First-principles data

Crystal  Space group  Theory  Remark  Bulk over shear modulus  Longitudinal sound speed [km/s]  Transverse sound speed [km/s]  Mean sound speed [km/s]  Debye temperature [K]  Minimum lattice thermal conductivity [W/(m K)]
Hf4BaTe8  R-3m, No. 166  r2SCAN+rVV10  metallic, and in good metals electrons carry most of the heat  1.55  2.82  1.66  1.84  167  0.32
Li5Pt2H9  I4/mcm  r2SCAN  -  2.21  3.60  1.91  2.14  304  0.94
AuV4C2As  P-6m2, No. 187  r2SCAN  metallic, and in good metals electrons carry most of the heat  2.27  6.19  3.26  3.64  472  1.3
BaSbF5  Pbcm  r2SCAN  -  1.68  3.35  1.93  2.14  246  0.59